Calculated properties

SnCl$_{4}$ on amorphous SiO$_{2}$ with 4.1 OH/nm², molecularly adsorbed at 0.69 per nm² by RPBE-D3//r²SCAN+rVV10 (remark: the same calculation in r2SCAN+rVV10 missed its lab check; one small patch, and a learned potential made the glass; the surface is metastable, as it has a lower form) → adsorption energy (negative if bound) -0.62 eV
NO adsorbed on silicon (100)-(2×1) terminated with one F per dimer atom, molecularly adsorbed at 0.85 per nm² by ωB97M-V//r²SCAN+rVV10 (remark: not checked against measurements; at best metastable, as a reacted form is lower in r2SCAN+rVV10) → adsorption energy (negative if bound) -0.24 eV
NH$_{3}$/α-Al$_{2}$O$_{3}$(1$\bar{1}$02) (clean surface), molecularly adsorbed at 0.82 per nm² by RPBE-D3//r²SCAN+rVV10 → adsorption energy (negative if bound) -1.56 eV
β-phase Si$_{3}$N$_{4}$(0001) with 6.0 NH$_{2}$ and 6.0 NH per square nanometre and CO adsorbed on it, molecularly adsorbed at 0.67 per nm² by CCSD(T)-corrected RPA+rSE//r²SCAN+rVV10 (remark: not checked against measurements; at best metastable, as a reacted form is lower in r2SCAN+rVV10) → adsorption energy (negative if bound) -0.12 eV
tBuCOOH adsorbed on Si0.5Ge0.5(100)-(2×1), with one H on each dimer atom, molecularly adsorbed at 0.82 per nm² by HSE06-D3//r²SCAN+rVV10 (remark: not checked against measurements; one random arrangement of the alloy; at best metastable, as a reacted form is lower in r2SCAN+rVV10) → adsorption energy (negative if bound) -0.45 eV
Si$_{2}$H$_{6}$/Mo(321) by optB88-vdW//rev-vdW-DF2 (remark: the same calculation in rev-vdW-DF2 missed its lab check; some starts fell apart, so it may be short-lived) → adsorption energy (negative if bound) -2.53 eV, formation energy (against SiH4(g) and H2(g)) -2.40 eV
Ta(NtBu)(NEt2)3 adsorbed on bare NiSi(010), in the setting Pnma, whose b is the shortest axis, molecularly adsorbed at 0.44 per nm² by vdW-DF2 (remark: not checked against measurements; the slab relaxes otherwise than in r2SCAN+rVV10; the thin slab distorts; the surface is metastable, as it has a lower form) → adsorption energy (negative if bound) -0.82 eV
CH$_{4}$ on amorphous HfO$_{2}$ with 6.7 OH/nm², molecularly adsorbed at 0.84 per nm² by rev-vdW-DF2//r²SCAN+rVV10 (remark: not checked against measurements; one small patch, and a learned potential made the glass) → adsorption energy (negative if bound) -0.24 eV
hexafluorobutadiene adsorbed on bare Ge(100), with buckled dimers (p(2×2)), molecularly adsorbed at 0.78 per nm² by HSE06-D3//r²SCAN+rVV10 (remark: the same calculation in r2SCAN+rVV10 missed its lab check) → adsorption energy (negative if bound) -2.02 eV
SiHCl$_{3}$ adsorbate on a clean NiAl(110) substrate, molecularly adsorbed at 1.08 per nm² by vdW-DF2 (remark: the same calculation in r2SCAN+rVV10 missed its lab check; at best metastable, as a reacted form is lower in r2SCAN+rVV10) → adsorption energy (negative if bound) -0.33 eV
ZnF2 adsorbed on Ru(0001) by RPBE//rev-vdW-DF2 (remark: the same calculation in rev-vdW-DF2 missed its lab check) → adsorption energy (negative if bound) -0.94 eV, formation energy (against Zn(s), HF(g) and H2(g)) -0.78 eV
Al(C2H5)3 adsorbed on Al-terminated θ-CuAl2(001) precovered with 2.2 acac per nm², 1.83 nm² cell, acac: acetylacetonate by rev-vdW-DF2 (remark: this method missed its lab check on clean surfaces; the surface itself rearranges; the layer rearranges into a higher form than its reference, and a lower one may exist; the layer has a lower arrangement that the search missed) → adsorption energy (negative if bound) -0.84 eV
MeOH adsorbed on TiN(111), with a full layer of NH in the places of the next N, molecularly adsorbed at 1.08 per nm² by rev-vdW-DF2 (remark: not checked against measurements; an idealized termination) → adsorption energy (negative if bound) -0.36 eV
BH$_{2}$OC(CF$_{3}$)(CHC(CF$_{3}$)(O)) on Ir(111) by RPBE//rev-vdW-DF2 (remark: the same calculation in rev-vdW-DF2 missed its lab check; a bond is so stretched that an adsorbate may be little more than its pieces; some starts fell apart, so it may be short-lived) → adsorption energy (negative if bound) 0.31 eV, formation energy (against BH3(g), H2O(g), CH4(g), HF(g) and H2(g)) 10.35 eV
MeCHO adsorbed on 4H-SiC(0001), with one OH on each top Si atom, molecularly adsorbed at 1.02 per nm² by r²SCAN+rVV10 (remark: not checked against measurements; an idealized termination) → adsorption energy (negative if bound) -0.38 eV
TiF4 adsorbed on Si-terminated C54-TiSi2(111) precovered with 8.8 Si per nm², 1.36 nm² cell by rev-vdW-DF2 (remark: this method missed its lab check on clean surfaces) → adsorption energy (negative if bound) -0.26 eV, change in adsorption energy from the clean surface (positive if weaker) -0.04 eV
GaCl$_{3}$ on amorphous InGaZnO$_{4}$ with 6.9 OH/nm², molecularly adsorbed at 0.86 per nm² by ωB97M-V//r²SCAN+rVV10 (remark: not checked against measurements; one small patch, and a learned potential made the glass; counts from the monomer, though the vapour can be largely dimers; the surface is metastable, as it has a lower form; at best metastable, as a reacted form is lower in r2SCAN+rVV10) → adsorption energy (negative if bound) -2.18 eV
atomic I adsorbed on Si-terminated PtSi(011) (axes b < a < c) by optB88-vdW//rev-vdW-DF2 (remark: the same calculation in rev-vdW-DF2 missed its lab check) → adsorption energy (negative if bound) -2.72 eV, formation energy (against HI(g) and H2(g)) -1.64 eV
WF$_{6}$ adsorbate on the clean (110) surface of tungsten, molecularly adsorbed at 0.88 per nm² by vdW-DF2 (remark: the same calculation in r2SCAN+rVV10 missed its lab check; at best metastable, as a reacted form is lower in r2SCAN+rVV10) → adsorption energy (negative if bound) -1.39 eV
bis(N,N'-diisopropylacetamidinato)nickel adsorbed on bare Cu(111), molecularly adsorbed at 0.67 per nm² by rev-vdW-DF2 (remark: the same calculation in r2SCAN+rVV10 missed its lab check) → adsorption energy (negative if bound) -1.90 eV
SiH2 adsorbed on hydroxylated anatase TiO2(001), with 4.7 terminal OH per nm², coverage 0.78 per nm², intact by HSE06-D3//r²SCAN+rVV10 (remark: not checked against measurements; the program warned about an electronic state; the gap nearly closes, so it's sensitive to the cell and method; the real surface's reconstruction is left out; a bond of the surface opens) → adsorption energy (negative if bound) -3.80 eV
cyclic surface species [CH$_{2}$CH$_{2}$CH$_{2}$CH$_{2}$CHCH] on the Si termination of Mo$_{3}$Si(110) by RPBE//rev-vdW-DF2 (remark: the same calculation in rev-vdW-DF2 missed its lab check) → adsorption energy (negative if bound) 0.29 eV, formation energy (against CH4(g) and H2(g)) 6.31 eV
SiMe3Cl adsorbed on hydroxylated rutile SnO2(110), with 4.7 terminal OH and 4.7 bridging OH per nm², molecularly adsorbed at 0.78 per nm² by rev-vdW-DF2//r²SCAN+rVV10 (remark: not checked against measurements; depends on the slab's thickness) → adsorption energy (negative if bound) -0.39 eV
SiH$_{2}$Cl$_{2}$ on the bare CoSi$_{2}$(111) surface, terminated by a complete Si-Co-Si trilayer, molecularly adsorbed at 0.91 per nm² by r²SCAN+rVV10 (remark: not checked against measurements; at best metastable, as a reacted form is lower in r2SCAN+rVV10) → adsorption energy (negative if bound) -0.36 eV